Calculated properties

Crystal; Case; Method; Remark; Result
Zr substituted at the W position in non-crystalline W50Si20N30; averaged over the different sites; RPBE on r²SCAN geometries; "not checked against measurements; a learned potential made the glass; some hops differ from the host atom's; sites were chosen for an easy hop of the host's atom"; binding energy of the solute–V_W pair at neighbouring sites (positive = bound) 0.70 eV
Ag substituted at the W position in non-crystalline W50Si20N30; averaged over the different sites; r2SCAN; "not checked against measurements; a learned potential made the glass; only 1 site gave a value; sites were chosen for an easy hop of the host's atom"; "binding energy of the solute–V_W pair at neighbouring sites (positive = bound) 0.53 eV; activation energy of the vacancy hop relative to that of W itself (difference in barriers minus vacancy binding) -2.31 eV"
Au substituted at the W position in non-crystalline W36Si14N50; averaged over the different sites; RPBE on r²SCAN geometries; "not checked against measurements; a learned potential made the glass; some hops differ from the host atom's; only 2 sites gave a value; sites were chosen for an easy hop of the host's atom"; binding energy of the solute–V_W pair at neighbouring sites (positive = bound) 0.77 eV
Y on W's site in amorphous W36Si14N50; mean over sites; r2SCAN; "not checked against measurements; a learned potential made the glass; only 1 site gave a value; sites were chosen for an easy hop of the host's atom"; "binding energy of the solute–V_W pair at neighbouring sites (positive = bound) 1.19 eV; activation energy of the vacancy hop relative to that of W itself (difference in barriers minus vacancy binding) -0.74 eV"
La substituted at the W position in non-crystalline W39Si23N38; averaged over the different sites; PBEsol on r²SCAN geometries; "not checked against measurements; a learned potential made the glass; only 1 site gave a value; sites were chosen for an easy hop of the host's atom"; binding energy of the solute–V_W pair at neighbouring sites (positive = bound) -0.43 eV
Re on W's site in amorphous Ni55W45; mean over sites; RPBE on r²SCAN geometries; "not checked against measurements; a learned potential made the glass; only 1 site gave a value; sites were chosen for an easy hop of the host's atom"; "binding energy of the solute–V_W pair at neighbouring sites (positive = bound) 0.00 eV; migration barrier into a neighboring W vacancy 1.03 eV"
Cu on W's site in amorphous W39Si23N38; mean over sites; r2SCAN; "not checked against measurements; a learned potential made the glass; some hops differ from the host atom's; only 2 sites gave a value; sites were chosen for an easy hop of the host's atom"; "binding energy of the solute–V_W pair at neighbouring sites (positive = bound) 0.47 eV; activation energy of the vacancy hop relative to that of W itself (difference in barriers minus vacancy binding) -1.01 eV"
In substituted at the W position in non-crystalline Ta40W35Si25; averaged over the different sites; r2SCAN; "not checked against measurements; a learned potential made the glass; only 1 site gave a value; sites were chosen for an easy hop of the host's atom"; "binding energy of the solute–V_W pair at neighbouring sites (positive = bound) 0.09 eV; migration barrier into a neighboring W vacancy 1.07 eV; activation energy of the vacancy hop relative to that of W itself (difference in barriers minus vacancy binding) -1.79 eV"